gaseous Ni(OH)(Me-amd)⁺ (cation of: (N,N'-dimethylacetamidinato)(hydroxo)nickel) was studied in ωB97M-V//ωB97X-D3(BJ) (remark: a ground state's spin is unsure), where its multiplicity of the electronic ground state equals 4.
the gas-phase reaction Ru(cod)(CO)3 → Ru(cod)(CO)2 + CO (cod: 1,5-cyclooctadiene) was studied in a collision-limit estimate on ωB97M(2)//PBE0-D3(BJ) (remark: not checked against measurements), where its maximum possible log10 k∞ at 200 °C, k∞ in s⁻¹ equals 2.0, its maximum possible log10 k∞ at 300 °C, k∞ in s⁻¹ equals 4.8 and its maximum possible log10 k∞ at 400 °C, k∞ in s⁻¹ equals 6.7.